Simulation summary

crystal & system & theory & remark & result \\
\hline
hydroxylated m-ZrO2(-111) at a bridging OH coverage of 4.5 nm⁻² & surface O atom (bonded to H and Zr, and to Mo of the adsorbate; 0.8 Å above the adsorbate-free surface's top heavy atom) beside intact adsorbed MoO2Cl2, coverage 0.75 × 10¹⁴ cm⁻² & r2SCAN+rVV10 & a bond of the surface opens & O-H bond distance 0.96 Å; O-Zr bond distance 2.14 Å; surface–adsorbate O–Mo bond length 2.19 Å \\
Ir(111), with a quarter layer of O in fcc hollows (2×2) & O atom (in OH; bonded to H, and to Ir of the surface; accepting an H bond from O) of reacted H2O2 (split into 2 × OH (on Ir)), coverage 0.98 per nm² & r2SCAN+rVV10 & other products may be lower & O-H bond distance 0.97 Å; adsorbate–surface O–Ir bond length 2.01 Å; H···A hydrogen-bond length (accepted from O) 1.53 Å; perpendicular height above the outermost heavy atom of the adsorbate-free substrate 0.8 Å \\
bare MgO(100) & surface O atom (bonded to H and 5 Mg; donating 2 H bonds to O; 0.1 Å above the adsorbate-free surface's top heavy atom) beside reacted acetic acid (split into C2H3O2 (on Mg) and H (on O)), coverage 0.71 per nm² & r2SCAN+rVV10 & other products may be lower & O-H bond distance 0.98 Å; O-Mg bond length (min) 2.09 Å; longest O–Mg bond length 2.35 Å; minimum d(H···A) for hydrogen bonds donated to O 1.78 Å \\
bare C54-TiSi2(001) & O atom (bonded to H and O, and to Ti of the surface) of intact adsorbed H2O2, coverage 0.64 per nm² & r2SCAN+rVV10 & the thin slab distorts; the surface is metastable, as it has a lower form; at best metastable, as a reacted form is lower & O-H bond distance 0.97 Å; length of the O–O bond 1.49 Å; adsorbate–surface O–Ti bond length 2.14 Å; perpendicular height above the outermost heavy atom of the adsorbate-free substrate 2.1 Å \\